tetragonal Li3CuAg4(116) (space group I4/mmm, #139)
functional: r2SCAN meta-GGA
E_surf: 0.85 J/m2

orthorhombic SrYCuS3(100) (space group Pnma, #62)
functional: r2SCAN meta-GGA
E_surf: 0.76 J/m2